crystal & symmetry & case & theory & magnetic ions' share of the states at the poorer edge of the gap by DMFT, taken as 0 if there is no gap or a wide band sets it [%] \\
\hline
MoSi2-type FeAl$_2$ & - & double counting: fixed, bands: r2scan, kelvin: 600 & r²SCAN+DMFT at 600 K with a fixed double counting & 0.00 \\
orthorhombic Na1 O6 Sc1 V2 & Pmc2$_1$, No. 26 & double counting: following, bands: r2scan, kelvin: 600 & r²SCAN+DMFT at 600 K & 0.00 \\
tetragonal Fe1 Nb2 & I4/mmm, No. 139 & j: 0.2, double counting: fixed, bands: r2scan, kelvin: 600 & r²SCAN+DMFT at 600 K with J = 0.2 eV and a fixed double counting & 0.00 \\
hexagonal Mn2 Nb1 & P6$_3$/mmc, No. 194 & double counting: fixed, bands: pbesol, kelvin: 600 & PBEsol+DMFT at 600 K with a fixed double counting & 0.00 \\
orthorhombic Fe4 O5 & Cmcm, No. 63 & double counting: fixed, bands: pbesol, kelvin: 600 & PBEsol+DMFT at 600 K with a fixed double counting & 0.00 \\
trigonal Cr1 Ga3 N3 V5 & P31m, No. 157 & double counting: following, bands: pbesol, kelvin: 600 & PBEsol+DMFT at 600 K & 0.00 \\
Mn3Te4 & Cmmm & double counting: following, bands: pbesol, kelvin: 600 & PBEsol+DMFT at 600 K & 0.00 \\
NbMnCo & Imma & double counting: fixed, kelvin: 600 & PBEsol+DMFT at 600 K with a fixed double counting & 0.00 \\
orthorhombic C1 Fe2 Ge1 Y1 & Cmcm, No. 63 & double counting: fixed, bands: pbesol, kelvin: 600 & PBEsol+DMFT at 600 K with a fixed double counting & 0.00 \\
ThFe2SnC & Cmcm & double counting: fixed, bands: r2scan, kelvin: 600 & r²SCAN+DMFT at 600 K with a fixed double counting & 0.00 \\
tetragonal Co1 Nb2 Pd5 & P$\bar{4}$m2, No. 115 & double counting: fixed, bands: r2scan, kelvin: 600 & r²SCAN+DMFT at 600 K with a fixed double counting & 0.00 \\
cubic Al1 Mn8 Nb3 Sn3 Ta1 & Pm$\bar{3}$m, No. 221 & double counting: fixed, bands: r2scan, kelvin: 600 & r²SCAN+DMFT at 600 K with a fixed double counting & 0.00 \\
orthorhombic Ca3 N3 Ti1 & Cmcm, No. 63 & u: 6.5, double counting: fixed, bands: pbesol, kelvin: 600 & PBEsol+DMFT at 600 K with U = 6.5 eV and a fixed double counting & 0.00 \\
cubic Al1 Hf3 Mn1 O1 Ru1 & F$\bar{4}$3m, No. 216 & double counting: fixed, bands: pbesol, kelvin: 600 & PBEsol+DMFT at 600 K with a fixed double counting & 0.00 \\
tetragonal Ba1 Bi2 Ti2 & I4/mmm, No. 139 & u: 6.0, double counting: fixed, bands: pbesol, kelvin: 600 & PBEsol+DMFT at 600 K with U = 6 eV and a fixed double counting & 0.00 \\
orthorhombic Mn1 N2 Na2 & Ibam, No. 72 & double counting: following, bands: r2scan, kelvin: 600 & r²SCAN+DMFT at 600 K & 0.00 \\